## orthorhombic Al2Te2Se (010) surface [#44], terminated by AlTe over Se, from the bulk band edges
r2SCAN+rVV10 results
E_vac − E_VBM: 6.03 eV